DFT results

CoMo<sub>2</sub>Ru<sub>5</sub> (Amm2) | LAK | average volume per atom 14.1 A^3/atom